Simulation summary

Q: What does r²SCAN give for the (100) surface of Ru2AlSn in Fm-3m (ending in 2 Ru over AlSn and, on the other side, ending in AlSn over 2 Ru)?
A: The average surface energy of the two slab faces is 2.63 J/m² and the half the trace of the mean surface stress tensor (tensile positive) is 1.2 N/m.

Task: estimate the r²SCAN result for the (111) facet of intermetallic NbCoIrZn in F-43m, no. 216 (terminated by a half layer of Co, with Zn beneath and, on the other side, terminated by a half layer of Co, with Nb beneath).
Answer: average surface energy of the two slab faces 2.46 J/m² and half the trace of the mean surface stress tensor (tensile positive) 1.8 N/m

Q: What does r²SCAN give for the (001) surface of Bi6MgO8(SO4)2 in C2 (ending in half a plane of O over O)?
A: The average surface energy of the two slab faces is 0.61 J/m² and the half the trace of the mean surface stress tensor (tensile positive) is 0.1 N/m.

Task: estimate the r²SCAN result for the (100) facet of Zn8TeSe7 in F-43m, no. 216 (terminated by a half layer of Zn, with 4 Se beneath and, on the other side, terminated by a half layer of Zn, with TeSe3 beneath).
Answer: average surface energy of the two slab faces 0.55 J/m² and half the trace of the mean surface stress tensor (tensile positive) -0.2 N/m

Q: What does r²SCAN give for the (001) surface of GdNiSb2 in P4/nmm (ending in 2 Sb over Gd and, on the other side, ending in Gd over Sb)?
A: The average surface energy of the two slab faces is 0.87 J/m² and the half the trace of the mean surface stress tensor (tensile positive) is 0.8 N/m.

Q: What does r²SCAN+rVV10 give for the (011) facet of BaAu2GeTe4 in I222, no. 23 (terminated by a half layer of Ba, with Te beneath)?
A: The average surface energy of the two slab faces is 0.43 J/m² and the half the trace of the mean surface stress tensor (tensile positive) is 0.1 N/m.

Q: What does r²SCAN give for the (20-21) facet of yttrium nickel silicide (YNi6Si4) in P-6m2, no. 187 (NiSi-terminated, with Ni beneath and, on the other side, Si-terminated, with Ni2Si2 beneath)?
A: The average surface energy of the two slab faces is 1.71 J/m² and the half the trace of the mean surface stress tensor (tensile positive) is 2.0 N/m.

Task: estimate the r²SCAN result for the (100) surface of Ru2Sn3 in P-4c2 (ending in Sn over 2 Ru and, on the other side, ending in Sn over Sn and 2 Ru).
Answer: average surface energy of the two slab faces 1.74 J/m² and half the trace of the mean surface stress tensor (tensile positive) 2.5 N/m